Simulation summary

Compound  Case  Theory  Remark  Distance from the attacked C to the double bond's other C [Å]  C–N distance (attacked atom to the molecule's N) [Å]  Separation between the incoming molecule's N and the transferred H [Å]  Distance from the double bond's other C to the transferred H [Å]
hydrogenated amorphous carbon (a-C:H) with 36% H (modelled as C96H54)  reaction C=C + NH3 → C(NH2)-CH of one molecule with one C=C bond, at one 1.35 Å bond picked for a low transition state and for a low product, with the attacked C bonded to 1 H and 2 C, and the double bond's other C to 1 H and 2 C at angles of 118° and 126° to the bond, in the product  r2SCAN+rVV10  the glass is a bond-switching model  1.55  1.46  2.49  1.10